First-principles data

[LAK on r²SCAN geometries] amorphous In-Ga oxide (In:Ga = 1:5), Ga atom (neighbours O at 1.82, 1.84 and 1.88 Å; H at 1.59 Å; nearest metal Ga at 2.87 Å; 1.59 Å from the defect) at an O vacancy holding two H (charge +2; as one H on metal and a hydroxyl; the missing O was bonded to 3 Ga; nearest metals Ga at 1.8 Å, Ga at 2.1 Å, Ga at 2.1 Å, Ga at 3.1 Å and Ga at 3.6 Å) (remark: such values missed their lab check; a learned potential made the glass): quadrupole coupling C_Q of ⁷¹Ga = 17.5 MHz, field-gradient asymmetry η = 0.59